compound, space group, case, functional, remark, γ_surf [J/m^2], experiment
BaBiO2Br, I4mm, "(100) surface, 4.1 Å film", DFT (PBEsol), -, 0.42, -
MgSnSTe, R3m, "(11-20) surface, 18.3 Å film", DFT (r2SCAN), doubtful: it includes the strain energy of another functional's geometry, 0.29, -
stishovite (silica), P4₂/mnm, "(001) face, 8.0-Å-thick slab", r2SCAN+D3(BJ), -, 3.08, "SiO2 (amorphous): mean surface energy = 0.259 J/m² (296 K, surface in air, HF solution calorimetry)"
orthorhombic Co₂Fe₃Ni(010) surface, Cmmm, 17.5-Å-thick slab, DFT (PBE), -, 2.32, -
rhombohedral ordered In₀.₈Ga₀.₂As(11-20) surface, R3m, 6.4-Å-thick slab, DFT (PBEsol), -, 0.58, -
B2 AlPt(110) surface, -, 13.0-Å-thick slab, SevenNet-l3i5 (machine-learned potential), -, 0.84, -
orthorhombic cesium strontium bromide(001) surface, Pnma, 8.1-Å-thick slab, SevenNet-l3i5 (machine-learned potential), -, 0.14, -
trigonal CuS₂Zn(11-20) surface, P3m1, 9.4-Å-thick slab, DFT (PBE), -, 0.40, -
trigonal ordered AlAs₀.₅P₀.₅(11-20) surface, P3m1, 7.9-Å-thick slab, DFT (PBE), -, 0.69, -
chalcopyrite copper indium sulfide(110) surface, -, 5.8-Å-thick slab, DFT (r2SCAN), -, 0.52, -
rhombohedral lithium bismuthate(11-20) surface, R-3c, 8.1-Å-thick slab, DFT (PBE), doubtful: it includes the strain energy of another functional's geometry, 1.13, -
monoclinic Ge₂Re(100) surface, C2/m, 4.0-Å-thick slab, DFT (PBEsol), -, 1.85, -
monoclinic ordered Hf₀.₆Ti₀.₄N(100) surface, C2/m, 18.2-Å-thick slab, DFT (r2SCAN), doubtful: it includes the strain energy of another functional's geometry, 2.64, -
MgZnO2, Pmc21, "(010) surface, 16.8 Å film", DFT-LDA, doubtful: it includes the strain energy of another functional's geometry, 1.57, -
hexagonal Cu₃Sn(0001) surface, P6₃/mmc, 6.3-Å-thick slab, r2SCAN+SOC, doubtful: it includes the strain energy of another functional's geometry, 1.09, -
CuPt-ordered In₀.₅Ga₀.₅As(11-20) surface, -, 12.5-Å-thick slab, PET-OMAD-S (machine-learned potential), -, 0.52, -
rhombohedral CaMgO₂(10-10) surface, R-3m, 5.5-Å-thick slab, PBE+D3(BJ), doubtful: it includes the strain energy of another functional's geometry, 2.20, -
pyrite iridium oxide(110) surface, -, 5.2-Å-thick slab, MACE-MPA-0 (machine-learned potential), "doubtful: the cells may differ in a second way, such as a distortion that only some of them made, so their differences needn't come from the stated change", 1.71, -
cubic GaIrLi₂(110) surface, F-43m, 4.2-Å-thick slab, SevenNet-0 (machine-learned potential), -, 0.79, -
monoclinic ordered Hf₀.₅Zr₀.₅O₂(010) surface, P2₁/m, 3.6-Å-thick slab, DFT (PBE), -, 0.80, -
SnGeS2, Cm, "(010) surface, 5.9 Å film", DFT (PBEsol), -, 0.41, -
hcp cobalt(0001) surface, P6₃/mmc, 10.1-Å-thick slab, DFT (PBE), -, 2.13, "Co (β (HCP), P63/mmc): mean surface energy = 2.1 J/m²"
orthorhombic nickel diantimonide(010) surface, Pnnm, 15.7-Å-thick slab, r2SCAN+rVV10, -, 1.07, -
ZrTiC2, R-3m, "(11-20) surface, 6.4 Å film", DFT (r2SCAN), doubtful: it includes the strain energy of another functional's geometry, 3.33, -